Relaxed structures from a DFT study of Ru substituting for Si at the (113) twin boundary in C54 TiSi2

They can include metastable forms and reference structures, such as a clean host or a free molecule. Learned potentials proposed many of the starting structures, and made any amorphous part.

A periodic cell (1 Ru, 95 Si and 48 Ti atoms), relaxed in r2SCAN with the first 20 atoms held:
144
Lattice="9.5151 0 0 3.6002 7.5218 0 0 0 28.5201" pbc="T T T"
Si 4.846 6.03 0.62
Si 9.604 6.03 0.62
Si 2.332 2.714 0.798
Si 7.089 2.714 0.798
Si 7.17 7.119 0.988
Si 11.927 7.119 0.988
Ti 4.736 3.611 1.325
Ti 9.494 3.611 1.325
Ti 1.089 0.76 1.959
Ti 5.847 0.76 1.959
Si 5.851 3.106 26.731
Si 10.609 3.106 26.731
Si 4.641 5.986 26.879
Si 9.398 5.986 26.879
Ti 3.598 1.864 27.319
Ti 8.355 1.864 27.319
Si 1.187 0.91 28.019
Si 5.945 0.91 28.019
Ti 2.397 4.916 28.019
Ti 7.155 4.916 28.019
Si 7.081 4.87 2.132
Si 11.839 4.869 2.135
Si 3.509 1.905 2.766
Si 8.267 1.905 2.766
Si 4.751 5.927 3.014
Si 9.512 5.928 3.014
Si 5.895 3.081 3.516
Si 10.652 3.081 3.521
Ti 7.092 7.064 3.666
Ti 11.85 7.063 3.669
Ti 3.485 4.175 4.317
Ti 8.242 4.176 4.313
Si 1.065 0.73 4.498
Si 5.82 0.732 4.496
Si 5.868 5.343 5.13
Si 10.623 5.34 5.133
Si 3.496 1.826 5.278
Si 8.254 1.828 5.277
Si 8.278 6.452 5.85
Si 3.519 6.45 5.856
Ti 5.842 2.978 6.051
Ti 10.603 2.973 6.059
Ti 7.017 0.078 6.642
Ti 2.259 0.081 6.651
Si 3.428 4.138 6.861
Si 8.189 4.144 6.852
Si 4.605 1.238 7.438
Si 9.36 1.231 7.439
Si 5.859 5.241 7.621
Si 10.619 5.243 7.63
Si 2.281 2.344 8.209
Si 7.045 2.348 8.181
Ti 3.443 6.399 8.402
Ti 8.199 6.407 8.394
Ti 4.627 3.493 9.013
Ti 9.381 3.496 9.008
Si 2.19 0.032 9.2
Si 6.937 0.046 9.182
Si 11.72 4.649 9.814
Si 6.968 4.668 9.79
Si 4.627 1.132 9.958
Si 9.386 1.129 9.956
Si 9.407 5.778 10.542
Si 4.655 5.758 10.554
Ti 6.939 2.317 10.708
Ti 2.209 2.286 10.755
Ti 7.015 6.894 11.333
Ti 11.748 6.888 11.316
Si 4.564 3.468 11.588
Si 9.301 3.519 11.571
Si 1.012 0.482 12.149
Si 5.736 0.557 12.139
Si 7.005 4.522 12.328
Si 2.266 4.512 12.375
Si 8.252 1.604 12.618
Si 3.451 1.715 12.865
Ti 4.542 5.657 13.11
Ti 9.265 5.735 13.114
Ti 10.503 2.715 13.695
Si 11.613 6.789 13.748
Ti 5.855 2.705 13.754
Si 6.815 6.868 13.819
Si 1.022 0.209 14.804
Si 8.398 1.486 14.905
Si 6.165 4.852 14.992
Si 10.836 4.891 14.986
Si 5.515 0.599 15.161
Ru 3.003 1.405 15.153
Ti 3.759 3.835 15.614
Ti 8.516 3.853 15.697
Ti 12.226 6.697 16.198
Si 1.404 2.764 16.35
Ti 7.501 6.598 16.297
Si 6.194 2.631 16.41
Si 5.01 5.574 17.023
Si 9.807 5.585 17.061
Si 3.846 1.507 17.336
Si 8.436 1.535 17.288
Ti 1.394 0.446 17.838
Si 2.601 4.427 17.793
Si 7.334 4.419 17.83
Ti 6.137 0.411 17.97
Ti 4.977 3.348 18.599
Ti 9.741 3.313 18.552
Si 7.367 6.787 18.803
Si 12.128 6.766 18.756
Si 2.584 2.171 19.35
Si 7.324 2.165 19.414
Si 4.917 5.7 19.538
Si 9.675 5.658 19.554
Si 9.679 1.047 20.082
Si 4.896 1.064 20.13
Ti 2.553 4.536 20.333
Ti 7.292 4.536 20.351
Ti 6.136 7.446 20.919
Ti 10.897 7.438 20.898
Si 4.931 3.385 21.136
Si 9.696 3.371 21.114
Si 3.766 6.302 21.695
Si 8.52 6.302 21.703
Si 2.467 2.284 21.883
Si 7.228 2.27 21.901
Si 10.809 5.185 22.447
Si 6.05 5.19 22.46
Ti 4.859 1.132 22.671
Ti 9.623 1.133 22.651
Ti 8.443 4.046 23.256
Ti 3.681 4.05 23.265
Si 10.857 7.495 23.449
Si 6.097 7.503 23.458
Si 6.07 2.894 24.077
Si 10.832 2.889 24.068
Si 3.626 6.418 24.212
Si 8.385 6.413 24.215
Si 3.606 1.79 24.784
Si 8.367 1.786 24.778
Ti 6.035 5.242 24.992
Ti 10.795 5.24 24.989
Ti 1.245 0.69 25.588
Ti 6.004 0.69 25.585
Si 3.637 4.052 25.834
Si 8.397 4.051 25.829
Si 7.178 7.057 26.375
Si 11.934 7.057 26.375

A periodic cell (1 Ru, 95 Si and 48 Ti atoms), relaxed in r2SCAN with the first 20 atoms held:
144
Lattice="9.5151 0 0 3.6002 7.5218 0 0 0 28.5201" pbc="T T T"
Si 4.846 6.03 0.62
Si 9.604 6.03 0.62
Si 2.332 2.714 0.798
Si 7.089 2.714 0.798
Si 7.17 7.119 0.988
Si 11.927 7.119 0.988
Ti 4.736 3.611 1.325
Ti 9.494 3.611 1.325
Ti 1.089 0.76 1.959
Ti 5.847 0.76 1.959
Si 5.851 3.106 26.731
Si 10.609 3.106 26.731
Si 4.641 5.986 26.879
Si 9.398 5.986 26.879
Ti 3.598 1.864 27.319
Ti 8.355 1.864 27.319
Si 1.187 0.91 28.019
Si 5.945 0.91 28.019
Ti 2.397 4.916 28.019
Ti 7.155 4.916 28.019
Si 2.346 4.867 2.133
Si 7.104 4.866 2.133
Si 3.522 1.893 2.762
Si 8.28 1.895 2.765
Si 4.789 5.923 3.015
Si 9.549 5.921 3.016
Si 5.927 3.071 3.509
Si 10.684 3.071 3.51
Ti 7.137 7.051 3.668
Ti 11.893 7.051 3.669
Ti 3.529 4.158 4.303
Ti 8.287 4.158 4.307
Si 1.122 0.718 4.495
Si 5.88 0.714 4.496
Si 5.927 5.317 5.125
Si 10.681 5.316 5.127
Si 3.571 1.808 5.27
Si 8.329 1.808 5.274
Si 3.594 6.426 5.837
Si 8.35 6.425 5.844
Ti 5.928 2.95 6.049
Ti 10.688 2.948 6.052
Ti 7.104 0.047 6.633
Ti 2.344 0.053 6.633
Si 3.523 4.11 6.843
Si 8.291 4.108 6.851
Si 4.699 1.197 7.425
Si 9.461 1.2 7.439
Si 5.971 5.219 7.615
Si 10.73 5.207 7.627
Si 2.393 2.312 8.192
Si 7.157 2.308 8.173
Ti 3.559 6.363 8.376
Ti 8.323 6.365 8.395
Ti 4.753 3.447 8.97
Ti 9.507 3.448 9
Si 2.318 0.007 9.177
Si 10.672 7.521 9.175
Si 2.352 4.594 9.809
Si 7.108 4.609 9.8
Si 4.779 1.095 9.947
Si 9.537 1.077 9.957
Si 4.797 5.715 10.459
Si 9.557 5.717 10.524
Ti 7.117 2.265 10.714
Ti 2.364 2.226 10.754
Ti 11.883 6.834 11.315
Ti 7.161 6.852 11.312
Si 4.724 3.402 11.516
Si 9.496 3.441 11.572
Si 5.923 0.513 12.111
Si 1.177 0.433 12.212
Si 2.486 4.434 12.441
Si 7.271 4.479 12.41
Si 8.393 1.54 12.673
Si 3.692 1.611 12.802
Ti 4.807 5.565 12.934
Ti 9.508 5.709 13.062
Ti 10.69 2.636 13.744
Ti 5.987 2.699 13.713
Si 12.062 6.66 13.764
Si 7.1 6.763 13.765
Ru 4.77 7.196 14.918
Si 8.758 1.388 14.961
Si 6.049 4.854 15.037
Si 10.793 4.866 15.041
Si 2.952 1.356 15.06
Si 5.981 0.423 15.252
Ti 3.633 3.912 15.529
Ti 8.396 3.886 15.586
Si 6.006 2.641 16.339
Ti 7.325 6.731 16.263
Ti 11.952 6.771 16.305
Si 10.778 2.732 16.41
Si 9.607 5.605 17.034
Si 4.845 5.683 17.007
Si 3.659 1.573 17.284
Si 8.261 1.635 17.264
Si 2.454 4.48 17.757
Si 7.169 4.453 17.752
Ti 5.995 0.453 17.939
Ti 1.222 0.503 17.952
Ti 4.84 3.371 18.552
Ti 9.596 3.352 18.578
Si 7.234 6.793 18.772
Si 12.001 6.813 18.798
Si 2.454 2.212 19.38
Si 7.184 2.198 19.403
Si 4.785 5.727 19.529
Si 9.547 5.705 19.535
Si 4.771 1.092 20.108
Si 9.529 1.101 20.116
Ti 2.436 4.57 20.315
Ti 7.181 4.568 20.307
Ti 6.014 7.477 20.898
Ti 10.768 7.471 20.912
Si 4.826 3.409 21.107
Si 9.583 3.413 21.117
Si 3.661 6.323 21.698
Si 8.415 6.317 21.691
Si 2.383 2.312 21.884
Si 7.141 2.308 21.893
Si 5.963 5.207 22.439
Si 10.722 5.209 22.446
Ti 4.788 1.154 22.652
Ti 9.545 1.155 22.659
Ti 3.607 4.069 23.259
Ti 8.363 4.068 23.263
Si 6.036 7.518 23.443
Si 10.793 7.516 23.449
Si 6.005 2.902 24.07
Si 10.765 2.905 24.07
Si 3.576 6.434 24.21
Si 8.334 6.436 24.207
Si 3.556 1.8 24.781
Si 8.312 1.801 24.784
Ti 6.003 5.251 24.977
Ti 10.76 5.251 24.979
Ti 1.204 0.699 25.586
Ti 5.961 0.699 25.587
Si 3.617 4.059 25.83
Si 8.375 4.06 25.832
Si 7.156 7.058 26.373
Si 11.913 7.057 26.376

A periodic cell (96 Si and 48 Ti atoms), relaxed in r2SCAN with the first 20 atoms held:
144
Lattice="9.5151 0 0 3.6002 7.5218 0 0 0 28.5201" pbc="T T T"
Si 4.846 6.03 0.62
Si 9.604 6.03 0.62
Si 2.332 2.714 0.798
Si 7.089 2.714 0.798
Si 7.17 7.119 0.988
Si 11.927 7.119 0.988
Ti 4.736 3.611 1.325
Ti 9.494 3.611 1.325
Ti 1.089 0.76 1.959
Ti 5.847 0.76 1.959
Si 5.851 3.106 26.731
Si 10.609 3.106 26.731
Si 4.641 5.986 26.879
Si 9.398 5.986 26.879
Ti 3.598 1.864 27.319
Ti 8.355 1.864 27.319
Si 1.187 0.91 28.019
Si 5.945 0.91 28.019
Ti 2.397 4.916 28.019
Ti 7.155 4.916 28.019
Si 2.348 4.867 2.134
Si 7.106 4.867 2.134
Si 3.523 1.893 2.763
Si 8.281 1.893 2.763
Si 4.794 5.922 3.016
Si 9.552 5.922 3.016
Si 5.928 3.072 3.51
Si 10.685 3.072 3.51
Ti 7.141 7.051 3.671
Ti 11.898 7.051 3.671
Ti 3.532 4.16 4.307
Ti 8.29 4.16 4.307
Si 1.127 0.717 4.496
Si 5.885 0.717 4.496
Si 5.929 5.318 5.129
Si 10.687 5.318 5.129
Si 3.575 1.81 5.271
Si 8.333 1.81 5.271
Si 3.598 6.427 5.845
Si 8.356 6.427 5.845
Ti 5.937 2.951 6.051
Ti 10.694 2.951 6.052
Ti 2.351 0.052 6.635
Ti 7.108 0.052 6.635
Si 3.538 4.113 6.852
Si 8.296 4.113 6.852
Si 4.705 1.2 7.426
Si 9.463 1.2 7.427
Si 5.982 5.214 7.624
Si 10.74 5.214 7.624
Si 2.403 2.313 8.179
Si 7.16 2.313 8.179
Ti 3.576 6.369 8.39
Ti 8.334 6.369 8.39
Ti 4.759 3.453 8.997
Ti 9.517 3.453 8.998
Si 2.327 0.004 9.181
Si 7.085 0.004 9.181
Si 2.358 4.619 9.807
Si 7.115 4.619 9.807
Si 4.785 1.085 9.944
Si 9.543 1.085 9.944
Si 4.805 5.723 10.52
Si 9.563 5.723 10.52
Ti 2.358 2.269 10.715
Ti 7.116 2.27 10.715
Ti 7.157 6.823 11.325
Ti 11.914 6.824 11.326
Si 4.742 3.461 11.568
Si 9.499 3.461 11.568
Si 1.202 0.465 12.112
Si 5.961 0.466 12.108
Si 2.504 4.417 12.467
Si 7.26 4.416 12.467
Si 3.716 1.533 12.619
Si 8.473 1.534 12.619
Ti 4.76 5.657 13.057
Ti 9.518 5.659 13.057
Ti 5.958 2.605 13.758
Ti 10.715 2.608 13.759
Si 7.167 6.611 13.761
Si 11.928 6.611 13.762
Si 3.515 1.491 14.882
Si 8.27 1.491 14.882
Si 6.025 4.811 15.058
Si 10.781 4.813 15.059
Si 1.188 0.4 15.249
Si 5.944 0.4 15.255
Ti 3.621 3.913 15.585
Ti 8.379 3.912 15.587
Ti 7.269 6.764 16.223
Ti 12.027 6.765 16.223
Si 6.009 2.656 16.394
Si 10.766 2.655 16.392
Si 4.834 5.629 17.026
Si 9.591 5.63 17.026
Si 3.563 1.601 17.278
Si 8.321 1.602 17.278
Si 2.429 4.452 17.771
Si 7.186 4.453 17.772
Ti 1.217 0.472 17.932
Ti 5.974 0.473 17.934
Ti 4.826 3.364 18.569
Ti 9.583 3.364 18.568
Si 7.23 6.807 18.759
Si 11.987 6.806 18.759
Si 2.429 2.204 19.391
Si 7.187 2.205 19.391
Si 4.782 5.713 19.533
Si 9.54 5.713 19.533
Si 4.76 1.097 20.108
Si 9.518 1.096 20.107
Ti 2.421 4.571 20.313
Ti 7.178 4.571 20.313
Ti 6.006 7.471 20.897
Ti 10.764 7.471 20.897
Si 4.819 3.41 21.113
Si 9.576 3.41 21.113
Si 3.652 6.323 21.688
Si 8.409 6.323 21.688
Si 2.375 2.308 21.886
Si 7.133 2.308 21.886
Si 5.955 5.209 22.441
Si 10.713 5.209 22.441
Ti 4.781 1.154 22.653
Ti 9.539 1.153 22.652
Ti 3.599 4.069 23.259
Ti 8.356 4.069 23.259
Si 6.03 7.517 23.442
Si 10.788 7.517 23.442
Si 6 2.903 24.068
Si 10.757 2.903 24.068
Si 3.572 6.436 24.205
Si 8.33 6.436 24.205
Si 3.551 1.8 24.781
Si 8.309 1.8 24.781
Ti 6 5.252 24.976
Ti 10.758 5.252 24.976
Ti 1.2 0.698 25.586
Ti 5.958 0.698 25.586
Si 3.615 4.06 25.829
Si 8.373 4.06 25.829
Si 7.155 7.057 26.372
Si 11.912 7.057 26.372

A periodic cell (1 Ru, 95 Si and 48 Ti atoms), relaxed in r2SCAN with the first 20 atoms held:
144
Lattice="9.5151 0 0 3.6002 7.5218 0 0 0 28.5201" pbc="T T T"
Si 4.846 6.03 0.62
Si 9.604 6.03 0.62
Si 2.332 2.714 0.798
Si 7.089 2.714 0.798
Si 7.17 7.119 0.988
Si 11.927 7.119 0.988
Ti 4.736 3.611 1.325
Ti 9.494 3.611 1.325
Ti 1.089 0.76 1.959
Ti 5.847 0.76 1.959
Si 5.851 3.106 26.731
Si 10.609 3.106 26.731
Si 4.641 5.986 26.879
Si 9.398 5.986 26.879
Ti 3.598 1.864 27.319
Ti 8.355 1.864 27.319
Si 1.187 0.91 28.019
Si 5.945 0.91 28.019
Ti 2.397 4.916 28.019
Ti 7.155 4.916 28.019
Si 2.342 4.868 2.133
Si 7.099 4.869 2.129
Si 3.52 1.897 2.761
Si 8.278 1.895 2.76
Si 4.779 5.924 3.014
Si 9.538 5.925 3.012
Si 5.917 3.076 3.506
Si 10.677 3.073 3.51
Ti 7.125 7.056 3.664
Ti 11.884 7.055 3.669
Ti 3.519 4.165 4.31
Ti 8.275 4.165 4.3
Si 1.107 0.718 4.495
Si 5.868 0.723 4.488
Si 5.91 5.328 5.124
Si 10.669 5.323 5.121
Si 3.547 1.817 5.268
Si 8.311 1.819 5.266
Si 8.333 6.435 5.832
Si 3.578 6.431 5.851
Ti 5.91 2.961 6.037
Ti 10.67 2.959 6.049
Ti 2.325 0.058 6.633
Ti 7.084 0.059 6.621
Si 8.262 4.127 6.835
Si 3.509 4.114 6.858
Si 4.68 1.208 7.405
Si 9.435 1.208 7.42
Si 5.942 5.218 7.619
Si 10.712 5.222 7.607
Si 2.368 2.316 8.183
Si 7.124 2.325 8.158
Ti 3.539 6.383 8.412
Ti 8.298 6.381 8.37
Ti 4.716 3.471 9.021
Ti 9.479 3.47 8.973
Si 2.301 0.003 9.183
Si 7.047 0.016 9.163
Si 2.311 4.618 9.798
Si 7.066 4.632 9.787
Si 4.742 1.095 9.901
Si 9.515 1.133 9.934
Si 9.539 5.724 10.479
Si 4.778 5.729 10.569
Ti 2.358 2.27 10.723
Ti 7.09 2.285 10.672
Ti 7.146 6.825 11.313
Ti 11.909 6.842 11.258
Si 9.502 3.464 11.52
Si 4.692 3.487 11.627
Si 5.922 0.431 12.012
Si 1.199 0.488 12.085
Si 7.155 4.37 12.405
Si 2.338 4.546 12.424
Si 3.734 1.512 12.632
Si 8.493 1.568 12.607
Ti 9.359 5.601 13.044
Ti 4.52 5.763 13.171
Ti 10.75 2.641 13.744
Ti 6.028 2.483 13.756
Si 6.98 6.61 13.758
Ru 11.063 7.232 13.801
Si 3.582 1.427 14.907
Si 8.556 1.533 14.923
Si 10.927 4.939 14.906
Si 6.002 4.761 15.017
Si 1.226 0.317 15.218
Si 5.929 0.322 15.447
Ti 8.425 3.912 15.597
Ti 3.664 3.842 15.67
Ti 7.29 6.702 16.24
Ti 12.098 6.753 16.237
Si 6.077 2.617 16.402
Si 1.316 2.658 16.393
Si 4.885 5.605 17.028
Si 9.684 5.599 17.019
Si 3.606 1.56 17.3
Si 8.386 1.569 17.315
Si 7.25 4.43 17.789
Si 2.457 4.451 17.793
Ti 1.272 0.443 17.95
Ti 6.028 0.442 18.001
Ti 4.871 3.332 18.575
Ti 9.632 3.345 18.584
Si 7.274 6.777 18.778
Si 12.041 6.786 18.787
Si 2.467 2.184 19.405
Si 7.235 2.196 19.406
Si 4.824 5.687 19.54
Si 9.576 5.697 19.532
Si 4.796 1.076 20.129
Si 9.563 1.077 20.119
Ti 7.219 4.55 20.329
Ti 2.456 4.55 20.333
Ti 6.042 7.453 20.91
Ti 10.8 7.456 20.911
Si 4.854 3.393 21.125
Si 9.609 3.396 21.126
Si 3.687 6.31 21.696
Si 8.445 6.307 21.698
Si 2.406 2.29 21.898
Si 7.162 2.292 21.9
Si 5.984 5.197 22.45
Si 10.741 5.197 22.452
Ti 4.808 1.139 22.667
Ti 9.566 1.141 22.664
Ti 3.625 4.059 23.265
Ti 8.381 4.059 23.267
Si 6.053 7.505 23.453
Si 10.811 7.507 23.453
Si 6.021 2.899 24.074
Si 10.778 2.897 24.074
Si 3.59 6.426 24.212
Si 8.346 6.425 24.213
Si 3.568 1.794 24.785
Si 8.325 1.794 24.784
Ti 6.013 5.245 24.985
Ti 10.77 5.245 24.985
Ti 1.214 0.694 25.588
Ti 5.971 0.695 25.589
Si 3.623 4.056 25.832
Si 8.38 4.055 25.834
Si 7.161 7.056 26.377
Si 11.919 7.056 26.375

A periodic cell (1 Ru, 95 Si and 48 Ti atoms), relaxed in r2SCAN with the first 20 atoms held:
144
Lattice="9.5151 0 0 3.6002 7.5218 0 0 0 28.5201" pbc="T T T"
Si 4.846 6.03 0.62
Si 9.604 6.03 0.62
Si 2.332 2.714 0.798
Si 7.089 2.714 0.798
Si 7.17 7.119 0.988
Si 11.927 7.119 0.988
Ti 4.736 3.611 1.325
Ti 9.494 3.611 1.325
Ti 1.089 0.76 1.959
Ti 5.847 0.76 1.959
Si 5.851 3.106 26.731
Si 10.609 3.106 26.731
Si 4.641 5.986 26.879
Si 9.398 5.986 26.879
Ti 3.598 1.864 27.319
Ti 8.355 1.864 27.319
Si 1.187 0.91 28.019
Si 5.945 0.91 28.019
Ti 2.397 4.916 28.019
Ti 7.155 4.916 28.019
Si 2.347 4.867 2.129
Si 7.104 4.868 2.129
Si 3.523 1.894 2.759
Si 8.28 1.894 2.758
Si 4.788 5.925 3.011
Si 9.546 5.926 3.01
Si 5.929 3.07 3.502
Si 10.687 3.07 3.502
Ti 7.137 7.054 3.664
Ti 11.894 7.055 3.66
Ti 3.531 4.157 4.296
Ti 8.289 4.16 4.293
Si 1.123 0.717 4.488
Si 5.884 0.715 4.491
Si 5.931 5.314 5.112
Si 10.686 5.319 5.11
Si 3.574 1.809 5.266
Si 8.327 1.811 5.258
Si 3.592 6.427 5.822
Si 8.354 6.43 5.833
Ti 5.929 2.949 6.038
Ti 10.687 2.955 6.036
Ti 2.345 0.046 6.617
Ti 7.107 0.052 6.63
Si 3.535 4.117 6.833
Si 8.274 4.115 6.824
Si 4.699 1.196 7.426
Si 9.471 1.197 7.405
Si 5.973 5.209 7.598
Si 10.73 5.223 7.591
Si 2.407 2.311 8.154
Si 7.156 2.304 8.155
Ti 3.575 6.372 8.358
Ti 8.329 6.365 8.382
Ti 9.513 3.455 8.932
Ti 4.748 3.446 8.981
Si 2.325 0.001 9.16
Si 10.687 7.495 9.202
Si 2.348 4.624 9.744
Si 7.114 4.584 9.762
Si 9.522 1.101 9.915
Si 4.829 1.067 9.956
Si 4.778 5.719 10.477
Si 9.544 5.664 10.518
Ti 7.152 2.243 10.684
Ti 2.407 2.272 10.678
Ti 7.174 6.768 11.291
Si 9.599 3.328 11.436
Ti 11.912 6.907 11.371
Si 4.633 3.48 11.55
Si 1.278 0.462 11.929
Si 7.031 4.429 12.338
Si 2.338 4.517 12.277
Si 6.127 0.467 12.405
Si 3.806 1.437 12.567
Ti 9.396 5.481 13.021
Ti 4.641 5.685 13.017
Ru 8.14 2.353 13.061
Si 7.094 6.639 13.739
Si 9.245 0.328 13.771
Ti 1.285 2.625 13.761
Ti 5.694 2.779 13.837
Si 3.532 1.48 14.876
Si 10.848 4.867 15.002
Si 9.574 7.1 15.048
Si 5.961 4.925 15.08
Si 7.496 1.406 15.178
Si 1.323 0.513 15.499
Ti 8.386 3.839 15.595
Ti 3.622 3.875 15.711
Ti 12.069 6.744 16.22
Ti 7.27 6.759 16.24
Si 10.753 2.733 16.438
Si 5.944 2.802 16.445
Si 9.615 5.539 17.068
Si 4.833 5.632 17.081
Si 3.577 1.591 17.29
Si 8.439 1.562 17.315
Si 7.218 4.44 17.795
Si 2.43 4.468 17.832
Ti 5.994 0.432 17.894
Ti 1.236 0.459 18.011
Ti 4.821 3.356 18.603
Ti 9.583 3.354 18.625
Si 7.242 6.791 18.78
Si 11.991 6.8 18.783
Si 2.45 2.201 19.418
Si 7.196 2.185 19.371
Si 4.802 5.699 19.578
Si 9.546 5.714 19.559
Si 4.786 1.075 20.101
Si 9.516 1.091 20.147
Ti 2.432 4.565 20.349
Ti 7.197 4.552 20.326
Ti 6.02 7.467 20.916
Ti 10.774 7.465 20.915
Si 4.836 3.394 21.137
Si 9.594 3.4 21.153
Si 3.658 6.321 21.714
Si 8.417 6.314 21.709
Si 2.386 2.299 21.907
Si 7.141 2.303 21.894
Si 5.964 5.206 22.451
Si 10.719 5.208 22.463
Ti 4.792 1.146 22.66
Ti 9.547 1.149 22.676
Ti 3.606 4.064 23.271
Ti 8.361 4.066 23.276
Si 6.04 7.51 23.455
Si 10.796 7.517 23.456
Si 6.009 2.899 24.073
Si 10.764 2.904 24.083
Si 3.58 6.43 24.22
Si 8.337 6.432 24.219
Si 3.559 1.797 24.785
Si 8.311 1.799 24.791
Ti 6.008 5.247 24.985
Ti 10.764 5.25 24.99
Ti 1.204 0.697 25.591
Ti 5.961 0.698 25.59
Si 3.619 4.058 25.835
Si 8.376 4.058 25.838
Si 7.155 7.057 26.382
Si 11.912 7.058 26.382

A periodic cell (96 Si and 48 Ti atoms), relaxed in r2SCAN with the first 20 atoms held:
144
Lattice="9.5151 0 0 3.6002 7.5218 0 0 0 28.5201" pbc="T T T"
Si 4.846 6.03 0.62
Si 9.604 6.03 0.62
Si 2.332 2.714 0.798
Si 7.089 2.714 0.798
Si 7.17 7.119 0.988
Si 11.927 7.119 0.988
Ti 4.736 3.611 1.325
Ti 9.494 3.611 1.325
Ti 1.089 0.76 1.959
Ti 5.847 0.76 1.959
Si 5.851 3.106 26.731
Si 10.609 3.106 26.731
Si 4.641 5.986 26.879
Si 9.398 5.986 26.879
Ti 3.598 1.864 27.319
Ti 8.355 1.864 27.319
Si 1.187 0.91 28.019
Si 5.945 0.91 28.019
Ti 2.397 4.916 28.019
Ti 7.155 4.916 28.019
Si 2.344 4.867 2.132
Si 7.1 4.866 2.133
Si 3.52 1.895 2.765
Si 8.277 1.895 2.762
Si 4.786 5.923 3.015
Si 9.542 5.924 3.014
Si 5.923 3.07 3.514
Si 10.683 3.07 3.508
Ti 7.132 7.051 3.669
Ti 11.89 7.053 3.664
Ti 3.524 4.158 4.304
Ti 8.282 4.16 4.303
Si 1.115 0.717 4.495
Si 5.878 0.715 4.497
Si 5.919 5.313 5.123
Si 10.677 5.32 5.12
Si 3.567 1.81 5.275
Si 8.322 1.807 5.268
Si 3.583 6.426 5.836
Si 8.344 6.426 5.843
Ti 10.678 2.955 6.047
Ti 5.925 2.945 6.061
Ti 2.333 0.049 6.633
Ti 7.092 0.057 6.642
Si 3.526 4.112 6.844
Si 8.264 4.111 6.841
Si 4.689 1.198 7.44
Si 9.451 1.203 7.421
Si 5.96 5.209 7.616
Si 10.724 5.221 7.605
Si 2.392 2.311 8.167
Si 7.146 2.3 8.216
Ti 3.558 6.376 8.376
Ti 8.315 6.362 8.387
Ti 9.501 3.45 8.947
Ti 4.739 3.451 8.995
Si 2.308 0.004 9.169
Si 10.683 7.509 9.2
Si 2.342 4.63 9.774
Si 7.1 4.573 9.785
Si 4.806 1.086 9.962
Si 9.462 1.103 9.96
Si 4.779 5.714 10.491
Si 9.535 5.717 10.511
Ti 2.373 2.284 10.697
Ti 7.139 2.237 10.814
Ti 7.159 6.828 11.299
Ti 11.894 6.83 11.34
Si 9.617 3.411 11.428
Si 4.664 3.466 11.567
Si 1.247 0.456 11.93
Si 6.005 0.415 12.266
Si 7.023 4.514 12.331
Si 2.383 4.506 12.351
Si 3.726 1.508 12.608
Ti 9.418 5.515 13.006
Ti 4.639 5.689 13.043
Si 8.329 2.619 13.207
Si 7.1 6.671 13.733
Si 9.252 0.319 13.769
Ti 1.292 2.632 13.767
Ti 5.831 2.716 13.763
Si 3.579 1.497 14.885
Si 5.995 4.89 15.04
Si 10.856 4.888 14.976
Si 9.542 7.152 14.983
Si 7.465 1.389 15.225
Si 1.35 0.488 15.463
Ti 8.387 3.836 15.571
Ti 3.632 3.892 15.661
Ti 7.268 6.76 16.217
Ti 12.092 6.75 16.179
Si 10.757 2.732 16.404
Si 5.921 2.787 16.427
Si 4.851 5.63 17.05
Si 9.614 5.551 17.039
Si 3.587 1.593 17.284
Si 8.463 1.568 17.315
Si 7.212 4.442 17.769
Si 2.443 4.461 17.802
Ti 6.01 0.445 17.856
Ti 1.241 0.461 17.983
Ti 4.826 3.364 18.588
Ti 9.595 3.365 18.599
Si 7.249 6.795 18.761
Si 11.995 6.798 18.755
Si 2.451 2.206 19.405
Si 7.199 2.191 19.357
Si 9.55 5.722 19.537
Si 4.803 5.708 19.555
Si 4.795 1.08 20.082
Si 9.521 1.093 20.127
Ti 2.434 4.572 20.326
Ti 7.198 4.561 20.309
Ti 6.027 7.47 20.901
Ti 10.782 7.468 20.897
Si 4.839 3.399 21.123
Si 9.596 3.404 21.132
Si 3.665 6.321 21.701
Si 8.423 6.316 21.694
Si 2.388 2.304 21.894
Si 7.142 2.307 21.88
Si 5.968 5.209 22.439
Si 10.724 5.21 22.449
Ti 4.793 1.149 22.646
Ti 9.548 1.153 22.661
Ti 3.611 4.066 23.262
Ti 8.365 4.068 23.264
Si 6.04 7.514 23.443
Si 10.796 7.519 23.444
Si 6.012 2.899 24.066
Si 10.767 2.903 24.074
Si 3.58 6.433 24.21
Si 8.337 6.435 24.209
Si 3.562 1.798 24.779
Si 8.314 1.8 24.784
Ti 6.006 5.25 24.977
Ti 10.762 5.252 24.98
Ti 1.206 0.698 25.586
Ti 5.964 0.697 25.586
Si 3.619 4.059 25.83
Si 8.376 4.059 25.831
Si 7.157 7.057 26.374
Si 11.914 7.058 26.375
